- a-SiO2 with an OH site density of 4.1 sites/nm², reaction [C6H5O3P]H* + MoO2Cl2 → [C6H5O3P]MoO2Cl* + HCl at a full inhibitor layer of phenylphosphonic acid (bound by PhPO3H2 + OH* → PC6H6O3* + H2O; 3.4 per nm²), less one molecule per cell,, simulation cell cross-section 1.45 nm²: optB88-vdW//r²SCAN+rVV10 (remark: not checked against measurements; one patch of a glass that a learned potential made; the slab has a lower form) transition-state energy relative to the separated reactants -0.50 eV, energy barrier with respect to the adsorbed state 0.92 eV